Relaxed structures from a DFT study of a free-standing (111) film of 5 cation layers cut from cubic P-43m ZrO2; with 4 H2O taken up on each face per 45 Å² cell

They can include metastable forms, forms that only their symmetry keeps from distorting, and reference structures, such as a clean host or a free molecule. Many lattices were held, and may come from another functional. Learned potentials proposed many of the starting structures, and made any amorphous part.

A film (16 H, 48 O and 20 Zr atoms), relaxed in r2SCAN+rVV10:
84
Lattice="7.2178 0 0 3.6089 6.2508 0 0 0 32.4" pbc="T T F"
H 3.966 2.293 7.023
H 9.381 5.419 7.016
H 2.724 0.365 7.503
H 1.678 2.178 7.503
H 8.135 3.486 7.499
H 7.087 5.304 7.5
O 7.973 2.517 7.599
O 6.166 5.647 7.599
O 3.377 1.951 7.699
O 8.792 5.077 7.692
H 5.986 1.379 7.915
H 4.184 4.497 7.914
O 5.849 1.297 8.863
O 4.046 4.419 8.863
O 1.865 1.077 9.577
O 7.277 4.202 9.57
Zr 3.746 2.163 9.785
Zr 9.158 5.287 9.776
Zr 7.462 2.225 9.977
Zr 5.658 5.35 9.977
O 4.058 0.257 10.484
O 2.251 3.386 10.483
O 5.329 3.078 10.775
O 10.739 6.202 10.768
O 7.53 2.26 12
O 5.721 5.393 12
O 3.527 2.037 12.344
O 8.944 5.165 12.347
Zr 0.061 0.036 12.844
Zr 3.731 0.07 12.943
Zr 1.926 3.197 12.945
Zr 5.474 3.161 12.857
O 5.683 1.197 13.488
O 3.876 4.324 13.484
O 1.668 0.966 13.799
O 7.083 4.091 13.796
O 3.824 0.125 14.99
O 2.019 3.254 14.992
O 5.243 3.029 15.301
O 10.669 6.16 15.29
Zr 1.775 1.025 15.852
Zr 5.446 1.048 15.913
Zr 3.632 4.194 15.917
Zr 7.212 4.164 15.859
O 7.388 2.187 16.48
O 5.592 5.307 16.485
O 3.413 1.971 16.757
O 8.814 5.096 16.774
O 5.593 1.049 17.98
O 3.7 4.328 17.975
O 1.532 0.889 18.29
O 7.023 4.048 18.273
Zr 3.497 2.012 18.779
Zr 7.152 2.084 18.916
Zr 5.385 5.153 18.926
Zr 8.958 5.171 18.859
O 3.683 0.063 19.429
O 1.909 3.159 19.455
O 5.125 2.974 19.578
O 10.575 6.101 19.897
O 7.148 2.422 20.989
O 5.688 4.984 21.003
O 3.417 1.95 21.095
O 8.545 4.945 21.312
Zr 5.176 2.991 21.659
Zr 3.47 0.044 21.833
Zr 1.773 2.979 21.793
Zr 10.615 6.146 21.961
O 3.566 4.12 22.328
O 1.505 0.878 22.37
O 5.379 1.046 22.389
O 6.01 3.551 23.667
H 6.916 3.159 23.845
O 8.545 3.164 23.831
H 6.236 4.501 23.88
O 7.071 5.926 23.885
H 8.743 4.008 24.252
O 10.459 5.805 24.294
H 7.926 6.048 24.318
H 3.583 4.904 24.373
H 0.311 0.142 24.811
H 2.234 0.49 24.937
H 1.435 1.789 24.92
O 1.476 0.924 25.384

A film (16 H, 48 O and 20 Zr atoms), relaxed in r2SCAN+rVV10:
84
Lattice="7.2178 0 0 3.6089 6.2508 0 0 0 33.5" pbc="T T F"
H 5.172 1.217 7.017
O 5.841 0.57 7.27
H 6.557 1.124 7.703
H 9.163 5.019 7.871
H 3.182 1.486 8.102
H 2.557 3.64 8.383
H 7.811 2.718 8.519
O 9.009 4.27 8.474
O 3.536 2.244 8.58
O 7.44 1.878 8.838
H 5.45 0.541 8.965
H 1.47 0.699 9.131
O 2.127 0.266 9.72
O 5.376 0.534 9.946
O 3.621 4.115 10.409
O 7.116 4.059 10.487
Zr 3.551 1.865 10.62
Zr 7.069 1.937 10.911
Zr 8.962 4.837 10.907
Zr 5.359 4.933 11.057
O 1.78 2.587 11.333
O 5.277 2.63 11.57
O 0.102 0.071 11.773
O 3.592 0.079 11.801
O 9.058 4.793 12.927
O 5.433 4.841 13.078
O 7.181 2.207 13.286
O 3.526 2.136 13.449
Zr 7.154 6.192 13.845
Zr 5.327 2.942 13.942
Zr 3.565 6.154 13.858
Zr 1.754 2.995 14.006
O 1.726 0.723 14.528
O 5.383 0.717 14.451
O 3.578 4.315 14.805
O 7.305 4.337 14.842
O 1.89 2.843 16.041
O 5.399 2.879 15.989
O 7.131 0.162 16.301
O 3.571 0.227 16.378
Zr 1.699 0.981 16.937
Zr 3.548 4.166 16.866
Zr 7.123 4.208 16.887
Zr 5.375 1.035 16.98
O 5.327 5.041 17.473
O 8.961 4.95 17.555
O 7.216 2.327 17.738
O 3.753 2.373 17.922
O 5.705 0.788 18.998
O 1.744 0.961 18.99
O 7.065 4.376 19.249
O 3.572 4.511 19.502
Zr 7.155 2.154 19.827
Zr 8.832 5.238 19.862
Zr 3.458 2.31 19.964
Zr 5.37 5.358 20.043
O 3.629 0.355 20.573
O 5.363 2.845 20.643
O 8.875 3.136 20.552
O 0.383 0.501 21.074
O 8.978 5.385 21.92
O 5.973 4.951 21.961
O 3.363 2.291 22.258
Zr 3.623 0.218 22.708
O 7.304 2.541 22.844
Zr 5.232 3.228 22.946
Zr 9.043 3.573 22.977
Zr 7.085 0.344 23.081
O 3.696 4.58 23.311
O 5.277 1.196 23.485
O 1.865 0.538 23.855
O 7.883 5.023 24.162
H 2.027 1.311 24.479
H 7.152 4.587 24.661
O 2.221 2.814 24.905
O 5.642 3.755 24.92
H 5.092 4.491 25.219
H 2.99 3.138 25.384
O 10.438 6.247 25.379
H 9.516 5.972 25.485
H 6.949 0.868 25.906
H 6.569 2.838 26.05
H 8.08 2.533 26.073
O 7.235 2.257 26.483

A film (16 H, 48 O and 20 Zr atoms), relaxed in r2SCAN+rVV10:
84
Lattice="7.2178 0 0 3.6089 6.2508 0 0 0 32.4" pbc="T T F"
H 4.189 1.981 6.978
H 6.596 4.766 7.265
H 2.741 0.07 7.413
H 1.971 2.365 7.473
O 3.532 1.624 7.583
O 5.958 5.424 7.568
O 8.367 2.85 7.727
H 8.595 3.806 7.654
H 8.292 6.051 7.655
O 9.044 5.517 7.941
H 3.871 4.617 7.987
H 5.974 1.099 8.149
O 5.898 1.815 8.802
O 3.92 4.32 8.904
O 1.94 0.976 9.471
Zr 3.827 2.094 9.677
O 7.296 4.207 9.724
Zr 7.606 2.172 9.982
Zr 5.597 5.238 10.003
Zr 9.19 5.156 10.028
O 4.204 0.348 10.568
O 2.281 3.213 10.593
O 7.171 0.016 10.747
O 5.149 3.218 10.861
O 7.486 2.284 12.012
O 5.737 5.486 12.01
O 8.981 5.117 12.303
O 3.574 2.031 12.592
Zr 0.107 0.044 12.873
Zr 5.465 3.133 12.906
Zr 3.779 0.042 12.977
Zr 1.929 3.142 13
O 5.724 1.149 13.531
O 3.899 4.365 13.537
O 7.096 4.117 13.817
O 1.623 1.011 13.854
O 3.82 0.132 15.026
O 2.021 3.276 15.042
O 5.256 3.021 15.315
O 10.69 6.163 15.373
Zr 1.778 1.025 15.915
Zr 7.225 4.169 15.885
Zr 5.455 1.041 15.958
Zr 3.651 4.192 15.955
O 7.392 2.201 16.527
O 5.607 5.299 16.529
O 3.428 1.979 16.795
O 8.809 5.112 16.816
O 5.6 1.054 18.025
O 3.704 4.335 18.014
O 1.54 0.893 18.31
O 7.037 4.056 18.327
Zr 3.508 2.02 18.818
Zr 8.964 5.176 18.9
Zr 7.162 2.091 18.956
Zr 5.394 5.157 18.967
O 3.686 0.073 19.469
O 1.918 3.159 19.493
O 5.134 2.983 19.616
O 10.591 6.109 19.935
O 7.157 2.428 21.03
O 5.699 4.99 21.043
O 3.43 1.958 21.135
O 8.557 4.952 21.339
Zr 5.187 2.998 21.697
Zr 1.786 2.988 21.83
Zr 3.481 0.051 21.868
Zr 10.628 6.157 21.998
O 1.519 0.886 22.406
O 5.39 1.052 22.427
O 3.575 4.129 22.364
O 6.019 3.558 23.705
H 6.924 3.163 23.883
O 8.556 3.171 23.868
H 6.249 4.507 23.917
O 7.084 5.929 23.921
H 8.753 4.014 24.291
O 10.475 5.814 24.331
H 3.598 4.913 24.41
H 7.939 6.053 24.352
H 0.327 0.15 24.848
H 2.25 0.497 24.974
H 1.451 1.797 24.958
O 1.494 0.932 25.422
